| Crystal | Space group | System | Method | Remark | Result |
|---|---|---|---|---|---|
| Ru1 Ta2 W2 | #139 | neutral W vacancy, supercell size: 25 atoms | DFT-LDA | - | D(E) averaged from about 0.4 eV below to about 0.4 eV above E$_F$ 0.668 states/eV per atom |
| Ca2 Ga2 La1 Zn2 | #166 | - | vdW-DF-cx | - | calculated energy band gap 0.00 eV |
| Pt1 Sm1 Sn1 | #189 | neutral Pt vacancy (next to 3 Sm and 6 Sn), supercell size: 27 atoms | DFT (PBEsol) | - | D(E) averaged from about 0.4 eV below to about 0.4 eV above E$_F$ 2.979 states/eV per atom; spin polarization ratio near the Fermi energy 82.70 %; net μ$_{spin}$ per cell 50.81 Bohr magnetons; highest spin magnetic moment among all atomic sites 5.539 Bohr magnetons |
| BaMgB2O5 | C2 | - | r2SCAN+D4 | - | calculated largest E$_g$ near the Fermi energy 5.034 eV; calculated energy separation between the highest filled and lowest empty states 5.034 eV |
| Al1 Pt1 | - | film with its surfaces parallel to the (110) planes, t ≈ 9 Å, outermost Al atoms replaced with Ga | DFT (PBEsol) | - | calculated energy band gap 0.00 eV |
| scandium aluminate perovskite | - | Co atom occupying a Sc lattice site, 1 out of 8 | HISS | - | calculated energy separation between the highest filled and lowest empty states 3.685 eV; net μ$_{spin}$ per cell 4 Bohr magnetons; highest spin magnetic moment among all atomic sites 3.152 Bohr magnetons |
| (11$\bar{2}$0) La2 Ni1 O6 Ti1 surface | #148 | thickness t = 11.1 Å | r2SCAN meta-GGA | not the ground state | E$_{surf}$ 1.17 J/m² |
| Mo3 S5 Se3 Sn1 | #156 | neutral Sn antisite on the S site (site 1 of 5), 36-atom simulation cell, with respect to the elemental phases | MACE-MPA-0+D3(BJ) (machine-learned potential) | - | E$_f$ 2.39 eV |